Simulation summary

LDA predicts that Sn3AsO4F3 [R3] has an electron band mass of 1.08 mₑ.
r²SCAN+D3(BJ)-ATM gives WK2O2F4 [C2/m] (remark: doubtful) an electron band mass of 6.99 mₑ.
MS0 predicts that ZnHfN2 [I41/amd] has an electron band mass of 0.22 mₑ.
r2SCAN gives the indium gallium aluminum antimonide InGa2AlSb4 [I-4] an electron band mass of 0.04 mₑ.